r²SCAN+rVV10 gives GaTeCl [Pnnm] (at 300 K) a lattice thermal conductivity of 2.2 W/(m K), an isotopically pure lattice thermal conductivity of 2.2 W/(m K), a lattice thermal conductivity in 100 nm grains of 1.6 W/(m K), a lattice thermal diffusivity of 1.6 mm²/s, an isochoric heat capacity of 1.37 MJ/(m³ K) and a heat capacity weighted anharmonic linewidth percent of frequency of 1.7.
r²SCAN predicts that Ba2CePtO6 [Fm-3m] (at 300 K) has a lattice thermal conductivity of 5.7 W/(m K), an isotopically pure lattice thermal conductivity of 5.7 W/(m K), a lattice thermal conductivity in 100 nm grains of 4.5 W/(m K), a lattice thermal diffusivity of 2.5 mm²/s, an isochoric heat capacity of 2.29 MJ/(m³ K) and a heat capacity weighted anharmonic linewidth percent of frequency of 1.8.
r²SCAN predicts that Ce2CdO2Se2 [P42/nmc] (at 300 K) has a lattice thermal conductivity of 4.2 W/(m K), an isotopically pure lattice thermal conductivity of 4.3 W/(m K), a lattice thermal conductivity in 100 nm grains of 3.1 W/(m K), a lattice thermal diffusivity of 2.4 mm²/s, an isochoric heat capacity of 1.75 MJ/(m³ K) and a heat capacity weighted anharmonic linewidth percent of frequency of 2.3.
r²SCAN predicts that HfCoAs [F-43m] (at 300 K) has a lattice thermal conductivity of 20 W/(m K), an isotopically pure lattice thermal conductivity of 20 W/(m K), a lattice thermal conductivity in 100 nm grains of 11 W/(m K), a lattice thermal diffusivity of 8.3 mm²/s, an isochoric heat capacity of 2.40 MJ/(m³ K) and a heat capacity weighted anharmonic linewidth percent of frequency of 0.47.
r²SCAN+U gives FeInTeO6 [P42nm] (at 600 K) a lattice thermal conductivity of 6.6 W/(m K), an isotopically pure lattice thermal conductivity of 6.6 W/(m K), a lattice thermal conductivity in 100 nm grains of 4.8 W/(m K), a lattice thermal diffusivity of 2.0 mm²/s, an isochoric heat capacity of 3.28 MJ/(m³ K) and a heat capacity weighted anharmonic linewidth percent of frequency of 2.9.
r²SCAN predicts that SrZnAs2O7 [P21/c] (at 300 K) has a lattice thermal conductivity of 2.1 W/(m K), an isotopically pure lattice thermal conductivity of 2.1 W/(m K), a lattice thermal conductivity in 100 nm grains of 1.7 W/(m K), a lattice thermal diffusivity of 0.95 mm²/s, an isochoric heat capacity of 2.24 MJ/(m³ K) and a heat capacity weighted anharmonic linewidth percent of frequency of 2.5.
r²SCAN+rVV10 predicts that Cu2HgSnTe2Se2 [C2] (at 300 K) has a lattice thermal conductivity of 1.8 W/(m K), an isotopically pure lattice thermal conductivity of 1.8 W/(m K), a lattice thermal conductivity in 100 nm grains of 1.1 W/(m K), a lattice thermal diffusivity of 1.2 mm²/s, an isochoric heat capacity of 1.49 MJ/(m³ K) and a heat capacity weighted anharmonic linewidth percent of frequency of 3.4.
r²SCAN gives Li2O2 [Pnma] (at 300 K) a lattice thermal conductivity of 6.9 W/(m K), an isotopically pure lattice thermal conductivity of 7.0 W/(m K), a lattice thermal conductivity in 100 nm grains of 6.2 W/(m K), a lattice thermal diffusivity of 1.8 mm²/s, an isochoric heat capacity of 3.80 MJ/(m³ K) and a heat capacity weighted anharmonic linewidth percent of frequency of 5.5.
r²SCAN+U gives Ba2MnSi2O7 [P-421m] (at 300 K) a lattice thermal conductivity of 2.5 W/(m K), an isotopically pure lattice thermal conductivity of 2.5 W/(m K), a lattice thermal conductivity in 100 nm grains of 1.7 W/(m K), a lattice thermal diffusivity of 1.3 mm²/s, an isochoric heat capacity of 1.92 MJ/(m³ K) and a heat capacity weighted anharmonic linewidth percent of frequency of 2.7.
r²SCAN gives double perovskite Ba2ScNbO6 (at 300 K) a lattice thermal conductivity of 7.0 W/(m K), an isotopically pure lattice thermal conductivity of 7.0 W/(m K), a lattice thermal conductivity in 100 nm grains of 5.0 W/(m K), a lattice thermal diffusivity of 2.9 mm²/s, an isochoric heat capacity of 2.43 MJ/(m³ K) and a heat capacity weighted anharmonic linewidth percent of frequency of 2.2.
r²SCAN+U gives Ba2Ni7F18 [P-1] (at 300 K) a lattice thermal conductivity (a) of 3.0 W/(m K), a lattice thermal conductivity (b) of 3.1 W/(m K) and a lattice thermal conductivity (c) of 3.1 W/(m K).
r²SCAN predicts that double half-Heusler Ti2Ni2InSb (at 600 K) has a lattice thermal conductivity of 6.8 W/(m K), an isotopically pure lattice thermal conductivity of 6.9 W/(m K), a lattice thermal conductivity in 100 nm grains of 4.5 W/(m K), a lattice thermal diffusivity of 2.9 mm²/s, an isochoric heat capacity of 2.37 MJ/(m³ K) and a heat capacity weighted anharmonic linewidth percent of frequency of 1.4.
r²SCAN+rVV10 predicts that BiCrSe3 [P21/m] (at 300 K) has a lattice thermal conductivity of 4.5 W/(m K), an isotopically pure lattice thermal conductivity of 4.6 W/(m K), a lattice thermal conductivity in 100 nm grains of 2.4 W/(m K), a lattice thermal diffusivity of 2.9 mm²/s, an isochoric heat capacity of 1.58 MJ/(m³ K) and a heat capacity weighted anharmonic linewidth percent of frequency of 1.1.
r²SCAN gives LiPdGaF6 [P-31c] (at 300 K) a lattice thermal conductivity of 5.8 W/(m K), an isotopically pure lattice thermal conductivity of 5.8 W/(m K), a lattice thermal conductivity in 100 nm grains of 4.1 W/(m K), a lattice thermal diffusivity of 1.9 mm²/s, an isochoric heat capacity of 3.03 MJ/(m³ K) and a heat capacity weighted anharmonic linewidth percent of frequency of 3.1.
r²SCAN+rVV10 gives WMo3Te2S6 [P-6m2] (at 600 K) (remark: metallic, and in good metals electrons carry most of the heat; the lattice part leaves out scattering by electrons, so may be too high) a lattice thermal conductivity of 24 W/(m K), an isotopically pure lattice thermal conductivity of 27 W/(m K), a lattice thermal conductivity in 100 nm grains of 14 W/(m K), a lattice thermal diffusivity of 12 mm²/s, an isochoric heat capacity of 2.03 MJ/(m³ K) and a heat capacity weighted anharmonic linewidth percent of frequency of 0.64.
r²SCAN gives BaZrN2 [P4/nmm] (at 300 K) a lattice thermal conductivity of 4.9 W/(m K), an isotopically pure lattice thermal conductivity of 4.9 W/(m K), a lattice thermal conductivity in 100 nm grains of 3.8 W/(m K), a lattice thermal diffusivity of 2.6 mm²/s, an isochoric heat capacity of 1.87 MJ/(m³ K) and a heat capacity weighted anharmonic linewidth percent of frequency of 2.2.
r²SCAN gives YAgSe2 [P212121] (at 300 K) a lattice thermal conductivity of 0.88 W/(m K), an isotopically pure lattice thermal conductivity of 0.88 W/(m K), a lattice thermal conductivity in 100 nm grains of 0.71 W/(m K), a lattice thermal diffusivity of 0.55 mm²/s, an isochoric heat capacity of 1.61 MJ/(m³ K) and a heat capacity weighted anharmonic linewidth percent of frequency of 5.9.
r²SCAN gives Ag2SnGeS4 [Pmn21] (at 300 K) a lattice thermal conductivity of 0.80 W/(m K), an isotopically pure lattice thermal conductivity of 0.80 W/(m K), a lattice thermal conductivity in 100 nm grains of 0.60 W/(m K), a lattice thermal diffusivity of 0.49 mm²/s, an isochoric heat capacity of 1.64 MJ/(m³ K) and a heat capacity weighted anharmonic linewidth percent of frequency of 6.0.
r²SCAN predicts that MgMnVS4 [Imm2] (at 300 K) (remark: metallic, and in good metals electrons carry most of the heat; the lattice part leaves out scattering by electrons, so may be too high) has a lattice thermal conductivity of 5.1 W/(m K), an isotopically pure lattice thermal conductivity of 5.1 W/(m K), a lattice thermal conductivity in 100 nm grains of 3.1 W/(m K), a lattice thermal diffusivity of 2.6 mm²/s, an isochoric heat capacity of 1.94 MJ/(m³ K) and a heat capacity weighted anharmonic linewidth percent of frequency of 1.7.
r²SCAN gives LiLuW2O8 [P2/c] (at 600 K) a lattice thermal conductivity of 1.6 W/(m K), an isotopically pure lattice thermal conductivity of 1.6 W/(m K), a lattice thermal conductivity in 100 nm grains of 1.5 W/(m K), a lattice thermal diffusivity of 0.49 mm²/s, an isochoric heat capacity of 3.18 MJ/(m³ K) and a heat capacity weighted anharmonic linewidth percent of frequency of 7.0.
r²SCAN gives scrutinyite-type SnO2 (at 300 K) a lattice thermal conductivity of 28 W/(m K), an isotopically pure lattice thermal conductivity of 29 W/(m K), a lattice thermal conductivity in 100 nm grains of 14 W/(m K), a lattice thermal diffusivity of 11 mm²/s, an isochoric heat capacity of 2.58 MJ/(m³ K) and a heat capacity weighted anharmonic linewidth percent of frequency of 0.70. In the lab, SnO2 (P42/mnm) shows a thermal conductivity of 0.295 W/(cm K), or 29.5 W/(m K) (ceramic, 314.6 K, 98 wt% SnO2, bulk density 6.62 g/cm3).
r²SCAN predicts that YScO2(O2) [Cm] (at 300 K) has a lattice thermal conductivity (a) of 14 W/(m K), a lattice thermal conductivity (b) of 12 W/(m K) and a lattice thermal conductivity (c) of 11 W/(m K).
r²SCAN predicts that wurtzite MgO (at 300 K) has a lattice thermal conductivity (a) of 100 W/(m K), a lattice thermal conductivity (b) of 100 W/(m K) and a lattice thermal conductivity (c) of 130 W/(m K). In experiments on MgO (Fm-3m), the thermal conductivity is 34.3 W/(m K) (298 K) and the thermal conductivity is 36 W/(m K) (approximate value).
r²SCAN+U gives PbFeO(BO3) [Pnma] (at 600 K) a lattice thermal conductivity (a) of 1.2 W/(m K), a lattice thermal conductivity (b) of 2.1 W/(m K) and a lattice thermal conductivity (c) of 1.6 W/(m K).